We ran PBE on tetragonal HfSe₂ (I4̄2d, tetragonal) and found that its average volume per atom is 36 Å^3/atom.
In the lab, CsPbBr3 (Pm-3m) shows a = 5.874 Å (cubic perovskite). In the lab, CsPbBr3 (orthorhombic, Pnma) shows a density of 4.87 g/cm³ (300 K). When cubic CsPbBr₃ is calculated with PBEsol, the mass per unit volume is 4.731 g/cc, the mean nearest-neighbor separation is 3.185 Å, the length of lattice vector a is 5.882 Å and the mean bond length between the Pb site and its 6 nearest neighbours is 2.941 Å.
We ran PBEsol on Mn2GeMoO7 (Cm) (-2% biaxial strain in the (001) plane) and found that its largest on-site spin moment is 4.283 μB, its elastic strain energy is 5.798 meV/atom and its average of the two in-plane principal stresses (tension taken as positive) is -3.369 GPa.
When rhombohedral CTi₃O₈ (R3m, rhombohedral) is calculated with PBEsol, the harmonic mean of the directional hole effective masses is 1.748 m_e.